DFT results

At the DFT-HSE06 level, the point defect B_C in α-niobium hemicarbide (Pnma) (1 in every 8 substituted) shows a DOS within ~0.4 eV of E_F of 0.363 states/eV per atom.
At the DFT-r2SCAN level, the point defect Se_B in Ir3NiB3 (R-3) (with 8.33% selenium) shows a DOS within ~0.4 eV of E_F of 0.374 states/eV per atom.
At the DFT-HSE06 level, Ga3Al3N4P2 (P3m1) shows a DOS within ~0.4 eV of E_F of 0.026 states/eV per atom.
According to WC, the point defect V_Pt^{0} in CaPdPtGe2 (I-4m2) (25 atoms per supercell) has a DOS within ~0.4 eV of E_F of 0.493 states/eV per atom.
At the LAK level, Ti3Sn (Pm-3m) shows a DOS within ~0.4 eV of E_F of 1.334 states/eV per atom.
According to DFT-HSE06, MgYAu2Zn2 (P-3m1) has a DOS within ~0.4 eV of E_F of 0.385 states/eV per atom.
At the DFT-PBEsol level, the point defect V_C^{0} in MgY2ScC (P4/mmm) (30 atoms per supercell) shows a DOS within ~0.4 eV of E_F of 0.921 states/eV per atom.
According to DFT-PBEsol, the point defect V_Ni^{0} (12-fold site) in TiNi12 (I4/mmm) (26 atoms per supercell) has a DOS within ~0.4 eV of E_F of 1.592 states/eV per atom, a degree of spin polarisation around E_F of -40.57 %, a total spin magnetic moment of the cell of 8.736 Bohr magnetons and a largest single-site spin moment (m_max) of 0.574 Bohr magnetons.
According to HSEsol, ordered TiSi0.75Ge0.25 (P2/m) has a DOS within ~0.4 eV of E_F of 0.394 states/eV per atom.
According to DFT-HSE06, the point defect Sn_Co in TaCo2 (Fd-3m) (1 in every 16 substituted) has a DOS within ~0.4 eV of E_F of 0.491 states/eV per atom, a degree of spin polarisation around E_F of 25.99 %, a total spin magnetic moment of the cell of 32.42 Bohr magnetons and a largest single-site spin moment (m_max) of 2.219 Bohr magnetons.
According to DFT (LDA), Ti substituting for Ca (site 3 of 3) in 5H-CaAlSi (P-6m2) (1 in 15) has a DOS within ~0.4 eV of E_F of 0.356 states/eV per atom.
According to r²SCAN+SOC, Ru4Ir5 (I4/mmm) has a DOS within ~0.4 eV of E_F of 0.893 states/eV per atom.